Computed values

Q: What does ωB97M-V//ωB97X-D3(BJ) give for the gas-phase dissociative ionization e⁻ + SiH3(OPh) → SiH2(OPh)⁺ + H + 2 e⁻ (remark: not checked against measurements)?
A: The thermochemical threshold at 0 K is 10.88 eV.

Task: estimate the HSE06 ΔSCF on r2SCAN+rVV10 geometries result for a surface N atom (bonded to H and Si, and to W of the adsorbate; accepting an H bond from N, donating an H bond to N; level with the adsorbate-free surface's top heavy atom) beside the adsorbed product of the step N-H* + W(NtBu)2(NMe2)2 → N-W(NtBu)2(NMe2)* + HNMe2 on β-Si3N4(0001) with 6.0 NH2 and 6.0 NH per nm² (coverage 0.67 per nm²) (remark: its lab check passed, but had no case like this; the product may have lower forms).
Answer: BE(N 1s) relative to E<sub>vac</sub> of the surface prior to adsorption (single-line experimental calibration) 400.95 eV and ΔE<sub>B</sub>(N 1s) relative to the substrate line 0.51 eV

Task: estimate the ωB97M-V//r2SCAN+rVV10 result for SiMe3Cl adsorbed on hydroxylated monoclinic HfO2(-111), with 2.3 terminal OH and 2.3 bridging OH per nm² (coverage 0.76 per nm², intact) (remark: not checked against measurements; at best metastable, as a reacted form is lower in r2SCAN+rVV10).
Answer: E<sub>ad</sub> (negative values indicate attraction to the surface) -0.90 eV

Task: estimate the HSE06+rVV10 on r2SCAN+rVV10 geometries result for one Pd atom on free-standing monolayer 1T-HfS2 with one S vacancy in the upper face (where it lands from above, in a periodic sheet of 47 atoms).
Answer: top filled electronic level, measured from the vacuum level on the side where the atom sits -6.62 eV and LUMO energy relative to the vacuum level on the atom's side -4.78 eV

Q: What does RPBE + transition-state theory with r2SCAN vibrations give for Zr vacancy in Al3Zr in I4/mmm (D023 structure) (remark: the same calculation in r2SCAN missed its lab check on diffusion in compounds)?
A: The log10 of the defect diffusivity in the basal plane in cm²/s at 300 °C is -28.9.

Task: estimate the scalar-relativistic CCSD(T) result for an isolated Br⁰–Hg⁰ atom pair (lowest electronic state found, relative to the separate atoms) (remark: not checked against measurements).
Answer: V(r = 0.5 Å) 3323.8 eV, V(r = 0.6 Å) 1772.9 eV, V(r = 0.7 Å) 1027.3 eV, V(r = 0.8 Å) 624.0 eV, V(r = 0.9 Å) 384.4 eV and V(r = 1 Å) 239.1 eV

Task: estimate the r2SCAN+rVV10 result for one Cl2 molecule in densified SiO<sub>2</sub> glass (at one cell's lowest site, centred 2.18 Å from the nearest atom of the undisturbed glass, closest contact Cl to O 2.44 Å, at rest) (remark: the glass is a bond-switching model; for the intact gas, which may also react with the glass).
Answer: net charge of the molecule from Bader analysis -0.04 e, bond length r of the molecule 1.964 angstrom, maximum displacement d<sub>max</sub> of any glass atom 0.47 angstrom and glass strain energy 0.54 eV

Task: estimate the transition-state theory with Eckart tunneling on PBE0-D3(BJ)//ωB97X-D3(BJ) result for the gas-phase silylation Ru(CH3)Cp(CO)2 + SiH4 → Ru(SiH3)(CH3)(CO)2 + CpH (remark: not checked against measurements; part of the path wasn't followed, so the barrier may be higher).
Answer: log10 of the bimolecular rate constant in cm³/(molecule·s) at 100 °C (high-pressure limit) -33.9, log10 of the bimolecular rate constant in cm³/(molecule·s) at 200 °C (high-pressure limit) -29.4, log10 of the bimolecular rate constant in cm³/(molecule·s) at 300 °C (high-pressure limit) -26.4 and log10 of the bimolecular rate constant in cm³/(molecule·s) at 400 °C (high-pressure limit) -24.3